Compound & System & Method & Remark & Result \\
\hline
6-cation-layer brookite TiO₂(001) slab in vacuum & orientation given for a 9.2 × 5.4 × 5.1 Å bulk cell, each surface carrying 7 adsorbed H₂O per 50 Å² & r2SCAN on r2SCAN+rVV10 geometries & not checked against measurements; some molecules are loosely bound and turn easily; sensitive to the arrangement of H & magnitude of the vacuum-level offset between the two faces 0.01 eV \\
vacuum-separated ZrO₂ (110) slab containing 8 cation planes and constructed from the cubic structure (space group Fm-3m) & 2 H₂O(ads) per side per cell, cell area 36 Å² & r2SCAN on r2SCAN+rVV10 geometries & not checked against measurements; the film left that phase as it relaxed, and what it became depends on the search; sensitive to the arrangement of H & magnitude of the vacuum-level offset between the two faces 0.02 eV \\
C2/m β-Ga₂O₃ as a free-standing (100) film of 6 cation layers & Miller indices referred to a 12.2 × 3.0 × 5.8 Å cell, 2×1 surface cell, 2 NH₃ adsorbed per 35 Å² cell on each surface & r2SCAN+rVV10 & not checked against measurements; some molecules are loosely bound and turn easily; sensitive to the arrangement of H & magnitude of the vacuum-level offset between the two faces 0.00 eV; change in ionization potential relative to the bare film (from the bulk VBM, averaged over both surfaces) -2.14 eV \\
isolated slab with 8 metal-atom layers built from bulk antipolar Pbca HfO₂ in the (011) orientation & orientation given for a 10.0 × 5.2 × 5.0 Å bulk cell, each surface carrying 3 adsorbed H₂O per 72 Å² & r2SCAN on r2SCAN+rVV10 geometries & not checked against measurements; sensitive to the arrangement of H & magnitude of the vacuum-level offset between the two faces 0.01 eV \\
slab model of the monoclinic Hf₀.₅Zr₀.₅O₂ (100) surface (P21/c, free-standing, 6 cation layers) & alternating Hf/Zr layers, NH substituted for O at 1 site(s) per 27 Å² cell on each side & PBEsol on r2SCAN+rVV10 geometries & not checked against measurements; sensitive to the arrangement of H & magnitude of the vacuum-level offset between the two faces 0.02 eV \\
free-standing wurtzite (P6_3mc) GaN(10-10) slab with 6 cation layers & 2×1 lateral supercell (A = 33 Å²), top and bottom surfaces each carrying 1 H₂O & r2SCAN on r2SCAN+rVV10 geometries & not checked against measurements; sensitive to the arrangement of H & magnitude of the vacuum-level offset between the two faces 0.00 eV \\
8-cation-layer α-Al₂O₃(0001) slab (corundum, R-3c) in vacuum & orientation given for a 4.8 × 4.8 × 13.0 Å bulk cell, each surface carrying 1 adsorbed HCl per 20 Å² & LDA on r2SCAN+rVV10 geometries & not checked against measurements; sensitive to the arrangement of H & magnitude of the vacuum-level offset between the two faces 0.00 eV \\
free-standing wurtzite (P6_3mc) AlN(10-10) slab with 6 cation layers & 2×1 lateral supercell (A = 31 Å²), top and bottom surfaces each carrying 1 NH₃ & r2SCAN+rVV10 & not checked against measurements; sensitive to the arrangement of H & magnitude of the vacuum-level offset between the two faces 0.00 eV; change in ionization potential relative to the bare film (from the bulk VBM, averaged over both surfaces) -1.74 eV \\